- bare anatase TiO2(101), etch step CH3F(g) → CH3 (on 1 O) + F (on 1 Ti) (CH3F breaking its C-F bond), 1.16 nm² cell: transition-state theory on rev-vdW-DF2//r²SCAN+rVV10 (remark: not checked against measurements) log10 of the rate of crossing the barrier in s⁻¹ (from the gas at 1 Torr, per free site, 25 °C) -16.0, log10 of the rate of crossing the barrier in s⁻¹ (from the gas at 1 Torr, per free site, 250 °C) -8.5, log10 of the rate of crossing the barrier in s⁻¹ (from the gas at 1 Torr, per free site, 600 °C) -4.2, log10 of the rate constant of crossing the barrier in s⁻¹ (from the adsorbed state, 25 °C) -13.2, log10 of the rate constant of crossing the barrier in s⁻¹ (from the adsorbed state, 250 °C) -2.5, log10 of the rate constant of crossing the barrier in s⁻¹ (from the adsorbed state, 600 °C) 3.3
- HfF4(100) facet, ligand transfer F* + TiCl4 → Cl* + TiFCl3, which hands Cl to a top Hf atom (originally bonded to 6 F), 1.52 nm² slab cell: transition-state theory on rev-vdW-DF2//r²SCAN+rVV10 (remark: r2SCAN+rVV10 missed its lab check on barriers; a higher saddle may lie on the way; a lower path may exist; the products lie above the transition state; the saddle may be that of another motion) log10 of the rate of crossing the barrier in s⁻¹ (from the gas at 1 Torr, per free site, 150 °C) 2.0, log10 of the rate of crossing the barrier in s⁻¹ (from the gas at 1 Torr, per free site, 250 °C) 1.6, log10 of the rate of crossing the barrier in s⁻¹ (from the gas at 1 Torr, per free site, 350 °C) 1.4, log10 of the rate constant of crossing the barrier in s⁻¹ (from the adsorbed state, 150 °C) 8.8, log10 of the rate constant of crossing the barrier in s⁻¹ (from the adsorbed state, 250 °C) 9.6, log10 of the rate constant of crossing the barrier in s⁻¹ (from the adsorbed state, 350 °C) 10.1
- ZnF2(110) facet, ligand transfer F* + SiCl4 → Cl* + SiFCl3, which hands Cl to a top Zn atom (originally bonded to 5 F), 1.65 nm² slab cell: transition-state theory on HSE06-D3(BJ)//r²SCAN+rVV10 (remark: r2SCAN+rVV10 missed its lab check on barriers) log10 of the rate of crossing the barrier in s⁻¹ (from the gas at 1 Torr, per free site, 150 °C) 1.4, log10 of the rate of crossing the barrier in s⁻¹ (from the gas at 1 Torr, per free site, 250 °C) 1.4, log10 of the rate of crossing the barrier in s⁻¹ (from the gas at 1 Torr, per free site, 350 °C) 1.3, log10 of the rate constant of crossing the barrier in s⁻¹ (from the adsorbed state, 150 °C) 4.5, log10 of the rate constant of crossing the barrier in s⁻¹ (from the adsorbed state, 250 °C) 6.0, log10 of the rate constant of crossing the barrier in s⁻¹ (from the adsorbed state, 350 °C) 7.0
- H/Si(001)-(2×1), H-covered everywhere but the reaction site, reaction Si3H8(g) → Si2H5* + SiH3* (dissociative adsorption) at the two atoms of one dimer (bare Ge and bare Ge), in-plane supercell area 2.36 nm²: transition-state theory on r²SCAN+rVV10 (remark: this method missed its lab check on barriers) log10 of the rate of crossing the barrier in s⁻¹ (from the gas at 1 Torr, per free site, 400 °C) 0.7, log10 of the rate of crossing the barrier in s⁻¹ (from the gas at 1 Torr, per free site, 600 °C) 0.6, log10 of the rate of crossing the barrier in s⁻¹ (from the gas at 1 Torr, per free site, 800 °C) 0.6, log10 of the rate of crossing the barrier in s⁻¹ (from the gas at 1 Torr, per free site, 1000 °C) 0.6, log10 of the rate constant of crossing the barrier in s⁻¹ (from the adsorbed state, 400 °C) 8.3, log10 of the rate constant of crossing the barrier in s⁻¹ (from the adsorbed state, 600 °C) 9.0
- α-cristobalite SiO2(101) with 4.9 single Si-OH groups per nm², reaction O-Si(nPr)(OMe)2* + H2O → O-Si(nPr)(OH)(OMe)* + MeOH (co-reactant's ligand exchange; following O-H* + Si(nPr)(OMe)3 → O-Si(nPr)(OMe)2* + MeOH; the grafted Si is bonded to one O of the surface), in-plane supercell area 1.63 nm²: transition-state theory on HSE06-D3(BJ)//r²SCAN+rVV10 (remark: r2SCAN+rVV10 missed its lab check on barriers; a higher saddle may lie on the way) log10 of the rate of crossing the barrier in s⁻¹ (from the gas at 1 Torr, per free site, 100 °C) -9.0, log10 of the rate of crossing the barrier in s⁻¹ (from the gas at 1 Torr, per free site, 200 °C) -7.0, log10 of the rate of crossing the barrier in s⁻¹ (from the gas at 1 Torr, per free site, 300 °C) -5.7, log10 of the rate of crossing the barrier in s⁻¹ (from the gas at 1 Torr, per free site, 400 °C) -4.8, log10 of the rate constant of crossing the barrier in s⁻¹ (from the adsorbed state, 100 °C) -6.3, log10 of the rate constant of crossing the barrier in s⁻¹ (from the adsorbed state, 200 °C) -2.6
- (-111)-oriented β-ZrF4 surface, ligand transfer F* + BCl3 → Cl* + BFCl2, which hands Cl to a top Zr atom (originally bonded to 6 F), 1.80 nm² slab cell: transition-state theory on rev-vdW-DF2//r²SCAN+rVV10 (remark: r2SCAN+rVV10 missed its lab check on barriers) log10 of the rate of crossing the barrier in s⁻¹ (from the gas at 1 Torr, per free site, 150 °C) -0.6, log10 of the rate of crossing the barrier in s⁻¹ (from the gas at 1 Torr, per free site, 250 °C) -0.2, log10 of the rate of crossing the barrier in s⁻¹ (from the gas at 1 Torr, per free site, 350 °C) 0.0, log10 of the rate constant of crossing the barrier in s⁻¹ (from the adsorbed state, 150 °C) 6.3, log10 of the rate constant of crossing the barrier in s⁻¹ (from the adsorbed state, 250 °C) 7.3, log10 of the rate constant of crossing the barrier in s⁻¹ (from the adsorbed state, 350 °C) 8.0
- (0001) surface of β-Si3N4 covered by 6.0 NH2 and 6.0 NH per nm², reaction N-Hf(NMe2)3* + NH3 → N-Hf(NH2)(NMe2)2* + HNMe2 (co-reactant's ligand exchange; following N-H* + Hf(NMe2)4 → N-Hf(NMe2)3* + HNMe2; the grafted Hf is bonded to one NH and one NH2 of the surface), in-plane supercell area 1.50 nm²: transition-state theory on r²SCAN+rVV10 (remark: this method missed its lab check on barriers) log10 of the rate of crossing the barrier in s⁻¹ (from the gas at 1 Torr, per free site, 100 °C) 0.1, log10 of the rate of crossing the barrier in s⁻¹ (from the gas at 1 Torr, per free site, 200 °C) 0.5, log10 of the rate of crossing the barrier in s⁻¹ (from the gas at 1 Torr, per free site, 300 °C) 0.8, log10 of the rate of crossing the barrier in s⁻¹ (from the gas at 1 Torr, per free site, 400 °C) 1.0, log10 of the rate constant of crossing the barrier in s⁻¹ (from the adsorbed state, 100 °C) 2.1, log10 of the rate constant of crossing the barrier in s⁻¹ (from the adsorbed state, 200 °C) 4.4
- AlN(10-10), with one NH2 on each top Al and one H on each top N, reaction N-AlMe2* + H → N-AlMe* + CH4 (ligand's removal by a hydrogen atom; following N-H* + AlMe3 → N-AlMe2* + CH4; the grafted Al is bonded to one N and one NH2 of the surface), 0.93 nm² cell: transition-state theory on rev-vdW-DF2//r²SCAN+rVV10 (remark: not checked against measurements) log10 of the rate of crossing the barrier in s⁻¹ (from the gas at 1 Torr, per free site, 100 °C) -1.8, log10 of the rate of crossing the barrier in s⁻¹ (from the gas at 1 Torr, per free site, 200 °C) -0.3, log10 of the rate of crossing the barrier in s⁻¹ (from the gas at 1 Torr, per free site, 300 °C) 0.7, log10 of the rate of crossing the barrier in s⁻¹ (from the gas at 1 Torr, per free site, 400 °C) 1.5, log10 of the rate constant of crossing the barrier in s⁻¹ (from the adsorbed state, 100 °C) 2.5, log10 of the rate constant of crossing the barrier in s⁻¹ (from the adsorbed state, 200 °C) 4.8
- Si(100)-(2×1), with one H on each dimer atom, etch step (*Ge)2(*GeH)SiF + HF(g) → (*Ge)(*GeH)SiF2 + *GeH (HF breaking the Si-Ge back bond; Ge in place of three of the site's Si neighbours), 1.18 nm² cell: transition-state theory on RPBE//r²SCAN+rVV10 (remark: r2SCAN+rVV10 missed its lab check on barriers) log10 of the rate of crossing the barrier in s⁻¹ (from the gas at 1 Torr, per free site, 25 °C) -20.6, log10 of the rate of crossing the barrier in s⁻¹ (from the gas at 1 Torr, per free site, 250 °C) -10.5, log10 of the rate of crossing the barrier in s⁻¹ (from the gas at 1 Torr, per free site, 600 °C) -5.0
- fluorinated α-Al2O3(0001) with 15.3 F/nm², ligand transfer F* + Zn(CH3)2 → CH3* + ZnF(CH3), which hands CH3 to a top Al atom (originally bonded to 3 O and 3 F), 1.37 nm² slab cell: transition-state theory on rev-vdW-DF2//r²SCAN+rVV10 (remark: r2SCAN+rVV10 missed its lab check on barriers; a surface atom is also pulled from its site; the products lie above the transition state) log10 of the rate of crossing the barrier in s⁻¹ (from the gas at 1 Torr, per free site, 150 °C) -16.9, log10 of the rate of crossing the barrier in s⁻¹ (from the gas at 1 Torr, per free site, 250 °C) -13.3, log10 of the rate of crossing the barrier in s⁻¹ (from the gas at 1 Torr, per free site, 350 °C) -10.7, log10 of the rate constant of crossing the barrier in s⁻¹ (from the adsorbed state, 150 °C) -8.4, log10 of the rate constant of crossing the barrier in s⁻¹ (from the adsorbed state, 250 °C) -4.4, log10 of the rate constant of crossing the barrier in s⁻¹ (from the adsorbed state, 350 °C) -1.7
- H-passivated Ge(111), reaction SiHCl3(g) + H* → SiHCl2* + HCl(g) (exchange with a surface group; the two bonds swap partners) at a surface Ge atom, in-plane supercell area 1.25 nm²: transition-state theory on RPBE//r²SCAN+rVV10 (remark: not checked against measurements) log10 of the rate of crossing the barrier in s⁻¹ (from the gas at 1 Torr, per free site, 300 °C) -20.1, log10 of the rate of crossing the barrier in s⁻¹ (from the gas at 1 Torr, per free site, 400 °C) -16.8, log10 of the rate of crossing the barrier in s⁻¹ (from the gas at 1 Torr, per free site, 500 °C) -14.3
- fluorinated (-111)-oriented slab of monoclinic ZrO2 with 18.0 × 10¹⁴ fluorine atoms per cm², ligand transfer F* + Hacac → acac* + HF, which hands acac to a top Zr atom (originally bonded to 5 F and 3 O), 1.33 nm² slab cell: transition-state theory on rev-vdW-DF2//r²SCAN+rVV10 (remark: r2SCAN+rVV10 missed its lab check on barriers; the barrier may be largely the molecule's release from another site; the products lie above the transition state; the starting site has a lower form; the surface is metastable, as it has a lower form) log10 of the rate of crossing the barrier in s⁻¹ (from the gas at 1 Torr, per free site, 150 °C) -2.4, log10 of the rate of crossing the barrier in s⁻¹ (from the gas at 1 Torr, per free site, 250 °C) -2.1, log10 of the rate of crossing the barrier in s⁻¹ (from the gas at 1 Torr, per free site, 350 °C) -1.9, log10 of the rate constant of crossing the barrier in s⁻¹ (from the adsorbed state, 150 °C) -0.5, log10 of the rate constant of crossing the barrier in s⁻¹ (from the adsorbed state, 250 °C) 1.9, log10 of the rate constant of crossing the barrier in s⁻¹ (from the adsorbed state, 350 °C) 3.6
- H/Si(001)-(2×1), H-covered everywhere but the reaction site, reaction SiH2Cl2(g) → SiH2Cl* + Cl* (dissociative adsorption; SiH2Cl goes to the Si atom and Cl to the Ga atom) at the two atoms of one dimer (bare Si and bare Ga), in-plane supercell area 2.36 nm²: transition-state theory on RPBE//r²SCAN+rVV10 (remark: r2SCAN+rVV10 missed its lab check on barriers) log10 of the rate of crossing the barrier in s⁻¹ (from the gas at 1 Torr, per free site, 400 °C) -3.6, log10 of the rate of crossing the barrier in s⁻¹ (from the gas at 1 Torr, per free site, 600 °C) -2.3, log10 of the rate of crossing the barrier in s⁻¹ (from the gas at 1 Torr, per free site, 800 °C) -1.5, log10 of the rate of crossing the barrier in s⁻¹ (from the gas at 1 Torr, per free site, 1000 °C) -0.9
- bare Rh(111), etch step CHF3(g) → CHF2 (on 1 Rh) + F (on 1 Rh) (CHF3 breaking its C-F bond), 0.99 nm² cell: transition-state theory on RPBE//r²SCAN+rVV10 (remark: not checked against measurements; a lower path may exist; its electronic state is in doubt; r2SCAN+rVV10's magnetism here may be an artefact) log10 of the rate of crossing the barrier in s⁻¹ (from the gas at 1 Torr, per free site, 25 °C) -33.5, log10 of the rate of crossing the barrier in s⁻¹ (from the gas at 1 Torr, per free site, 250 °C) -17.6, log10 of the rate of crossing the barrier in s⁻¹ (from the gas at 1 Torr, per free site, 600 °C) -8.8
- Si-Co-Si trilayer termination of clean CoSi2(111), etch step NF3(g) → F (on 1 Si) + NF2 (near the surface, with no covalent bond to it) (NF3 breaking its N-F bond), 1.10 nm² slab cell: transition-state theory on r²SCAN+rVV10 (remark: not checked against measurements; the path was followed in a higher electronic state) log10 of the rate of crossing the barrier in s⁻¹ (from the gas at 1 Torr, per free site, 25 °C) 0.5, log10 of the rate of crossing the barrier in s⁻¹ (from the gas at 1 Torr, per free site, 250 °C) 1.8, log10 of the rate of crossing the barrier in s⁻¹ (from the gas at 1 Torr, per free site, 600 °C) 2.6, log10 of the rate constant of crossing the barrier in s⁻¹ (from the adsorbed state, 25 °C) 8.5, log10 of the rate constant of crossing the barrier in s⁻¹ (from the adsorbed state, 250 °C) 10.4
- α-AlF3(01-12) + 1 AlF3, ligand transfer F* + Al(CH3)3 → CH3* + AlF(CH3)2, which hands CH3 to the added Al atom (originally bonded to 5 F), 1.92 nm² slab cell: transition-state theory on HSE06-D3(BJ)//r²SCAN+rVV10 (remark: r2SCAN+rVV10 missed its lab check on barriers; a higher saddle may lie on the way; much of the barrier may be the way back from a partly reacted state; the barrier may be largely the molecule's release from another site; the products lie above the transition state) log10 of the rate of crossing the barrier in s⁻¹ (from the gas at 1 Torr, per free site, 350 °C) 2.2, log10 of the rate constant of crossing the barrier in s⁻¹ (from the adsorbed state, 150 °C) -2.9, log10 of the rate constant of crossing the barrier in s⁻¹ (from the adsorbed state, 250 °C) 0.4, log10 of the rate constant of crossing the barrier in s⁻¹ (from the adsorbed state, 350 °C) 2.7